We ran PBEsol on the band of the wag of GeH2 bonded to two Si (mixed with the twist of GeH2 bonded to two Si; one mode per cell) at the reacting site before the step H* + H* → H2(g) (with both atoms from the first of two neighbouring top atoms that aren't dimerised (SiH-H and GeH-H); each site atom also has an outer H) on H-covered Si(001)-2×1 (2.4 nm² cell) (remark: not checked against measurements) and found that its infrared intensity (per cell, field normal to the surface) is 0.0 km/mol.
When the band of the O-H stretch of hydrogen-bonded OH bonded to Hf and Si (one mode per cell) at the reacting site before the step O-HfCl3* + NH3 → O-HfCl2(NH2)* + HCl (earlier: HfCl4 binds at O-H and loses Cl as HCl) on OH-terminated α-cristobalite SiO₂(101) with 4.9 single Si-OH groups per nm² (1.6 nm² cell) is calculated with PBEsol (remark: not checked against measurements), the infrared intensity (per cell, field normal to the surface) is 4.0 km/mol.
We ran r2SCAN+rVV10 on the band of the scissor of NH2 bonded to Si (one mode per cell) at the reacting site before the step N-MoCl4* + NH3 → N-MoCl3(NH2)* + HCl (earlier: MoCl5 binds at N-H and loses Cl as HCl; one surface proton had also moved) on (0001) surface of β-Si₃N₄ bearing 6.0 NH₂ and 6.0 NH per square nanometer (1.5 nm² cell) (remark: not checked against measurements) and found that its infrared intensity (per cell, field normal to the surface) is 22 km/mol.